r2SCAN+D4 gives CdBaOSe (space group P6<sub>3</sub>mc, no. 186) (+1.5% biaxial strain in the (0001) plane) (remark: without LO-TO splitting) a highest zone-center phonon of 511 cm⁻¹. DFT-r2SCAN predicts that Cr<sub>2</sub>V (space group I4/mmm, no. 139) has an elastic constant C13 of 146.7 GPa, an elastic constant C33 of 459.2 GPa, an elastic constant C44 of 78.35 GPa, a Poisson's ratio (Hill average) of 0.318, a longitudinal speed of sound in a polycrystal of 7.386 km/s and a transverse speed of sound in a polycrystal of 3.817 km/s. DFT-PBEsol gives ZnNaSeH (space group R-3m, no. 166) (+0.75% biaxial strain in the (11-20) plane) a volume of 18.2 Å³ per atom. DFT-r2SCAN predicts that YAgSe2 (space group C2/m) has a mean distance from Ag to its 4 nearest neighbours of 2.699 Å. DFT-HSE06 gives Au<sub>4</sub>LaSr (space group Cmmm, no. 65) (remark: doubtful: the cells may differ in a second way, such as a distortion that only some of them made, so their differences needn't come from the stated change) a density of states within about 0.4 eV of the Fermi level of 0.476 states/eV per atom. SOGGA gives SnTaZrSe<sub>6</sub> (space group P3m1, no. 156) a density of states within about 0.2 eV of the Fermi level of 0.303 states/eV per atom. rev-vdW-DF2 gives CaOCl (space group C2/m) (remark: doubtful) an electron effective mass of 1.34 electron masses. r2SCAN+D3(BJ) predicts that Bi2SSeTe (space group P21/m) has a volume of 30.6 Å³ per atom. PET-OMAD-S (machine-learned potential) predicts that Li2MgSnSe4 (space group I-4) (remark: without LO-TO splitting) has a highest zone-center phonon of 349 cm⁻¹. optB88-vdW predicts that BSi2As (space group I-42d) has a calculated smallest direct gap of 0.171 eV. MACE-MPA-0 (machine-learned potential) predicts that CuIr<sub>2</sub>Sc<sub>3</sub> (space group Cmmm, no. 65) has a formation energy of -0.80 eV per atom. rev-vdW-DF2 predicts that Rb4HCl2Br (space group P2/m) (+1% uniaxial strain along [100]) has a volume of 36.3 Å³ per atom. DFT-PBEsol gives MgHgS2 (space group R-3m) (at 2 GPa) a lowest optical phonon at the zone centre (negative if imaginary) of 79.22 cm⁻¹. DFT-r2SCAN gives PbHfGe<sub>2</sub>O<sub>8</sub> (space group Cmmm, no. 65) a transverse speed of sound in a polycrystal of 3.537 km/s and an elastic Debye temperature of 524.5 K. DFT-PBEsol gives MoW<sub>2</sub>Ta<sub>2</sub> (space group I4mm, no. 107) (+2% uniaxial strain along [100]) a lowest optical phonon at the zone centre (negative if imaginary) of 95.23 cm⁻¹. DFT-PBEsol gives SnCu<sub>2</sub>Sb (space group R-3m, no. 166) a calculated band gap of 0.00 eV. SOGGA predicts that Ag<sub>4</sub>Au<sub>3</sub> (space group Immm, no. 71) (+1.2% uniaxial strain along [010]) has a density of states within about 0.2 eV of the Fermi level of 0.239 states/eV per atom, an energy relative to the unstrained cell of 0.512 meV/atom and a uniaxial stress, positive in tension of 0.838 GPa. DFT-PBEsol predicts that CuPSe (space group Pnma, no. 62) has a bulk modulus of 80 GPa. DFT-r2SCAN gives Mn3Si (space group Fm-3m) (remark: doubtful: the run may have ended in a false, metastable or unconverged electronic or spin state) a magnetic moment of 0.75 μB per atom. PET-OMat-S (machine-learned potential) gives ordered Mg<sub>0.4</sub>Zn<sub>0.6</sub>S<sub>0.2</sub>Se<sub>0.8</sub> (space group R3m, no. 160) (-1.6% biaxial strain in the (10-10) plane) a volume of 23.7 Å³ per atom. evGW0@r2SCAN gives Sr2Sc2O5 (space group C2/m) (at 5 GPa) a calculated band gap of 5.47 eV. DFT-HSE06 predicts that BeMgPH (space group P3m1, no. 156) has a volume of 12.0 Å³ per atom. MS0 gives La3YSc4S12 (space group Pm) a calculated smallest direct gap of 2.391 eV. DFT-PBEsol gives L21 Fe2MnGa (space group Fm-3m) (remark: not the ground state) a density of states within about 0.2 eV of the Fermi level of 0.420 states/eV per atom, a mean Fermi velocity of 1.684 10⁵ m/s, a spin polarisation near the Fermi level of 75.41 % and a largest spin moment on one atom of 2.320 μB.